Computed values

MgV2Pt3Ge3 (space group Imm2) by SCAN → average volume per atom 17 Å³ per atom